DFT results

Crystal, Space group, System, Functional, Remark, Result
K2SI3Br3, Fmm2, +0.8% biaxial strain in the (001) plane, r²SCAN, doubtful, reciprocal of the direction-averaged inverse hole effective mass 0.814 m_e
Li2MgBr4, Cmmm, -, r²SCAN, doubtful, reciprocal of the direction-averaged inverse hole effective mass 0.987 m_e
Al1 Co6 Ga1, No. 123, -0.75% (110) biaxial strain, r²SCAN, -, magnetic moment per atom 1.2 Bohr magnetons per atom
Al4 N6 Sc1 Y1, No. 6, uniaxial [001] strain of +2.4%, PBEsol, -, a 5.243 angstrom; b lattice parameter 3.036 angstrom; lattice constant c 7.623 angstrom; theoretical density 4.459 g cm⁻³; average nearest-neighbor distance ⟨dNN⟩ 2.095 angstrom; shortest center-to-vertex distance in the Al coordination polyhedron 2.018 angstrom
Ag1 Co1 I4, No. 5, -, optB88-vdW, -, largest on-site spin moment 2.251 μB
BaZn2Al, Cmcm, -, PBEsol, -, V/N 24 Å³ per atom
Hg1 Sn2 Sr1, No. 63, -, r²SCAN, -, ΔHf -0.4 eV atom⁻¹
Ba2 Ge1 O4, No. 40, -, MACE-MPA-0 (machine-learned potential), -, "Hill-averaged shear modulus GH 26.82 GPa; Hill-averaged Young's modulus 70.21 GPa; VRH Poisson's ratio 0.309; polycrystalline longitudinal elastic wave velocity vl 4.316 km s⁻¹; speed of sound (shear waves, polycrystal) 2.270 km s⁻¹; Debye characteristic temperature from elastic data 284.5 K"
Co1 Fe5 Rh2, No. 139, -0.75% (001) biaxial strain, rMS-RPBEl, -, calculated electronic band gap 0.0 eV
As6 Cu6 Hf2 Ta1, No. 162, -1.5% (11-20) biaxial strain, PBEsol, -, electronic DOS in a window of about ±0.4 eV centered on the Fermi energy 0.365 states/eV per atom; E_strain 4.055 meV per atom; ⟨σ∥⟩ (tension positive) -2.671 GPa
Bi2 Mn1 Sr1, No. 119, at 1.5 GPa, HSE06, -, magnetic moment per atom 0.0 Bohr magnetons per atom
La4 P1 S1 Te2, No. 10, -, MACE-MPA-0 (machine-learned potential), -, ΔHf -1.8 eV atom⁻¹